| Crystal | Symmetry | System | Theory | Result |
|---|---|---|---|---|
| MoCoB2 | Pnma | (210) surface | r2SCAN meta-GGA | surface energy 2.48 J/m2 |
| Bi2CdSr | I4/mmm, no. 139 | - | r2SCAN meta-GGA | net magnetic moment 0.00 μB/atom |
| Sr2Pb2CuFeO6 | Pnc2 | - | r2SCAN+U | largest atomic moment 3.86 μB; magnetisation 0.00 T; lead of parallel spins over the best other order -216 meV per magnetic atom |
| B6Na | Pm-3m, no. 221 | - | DFT (PBEsol) | formation energy 0.02 eV/atom |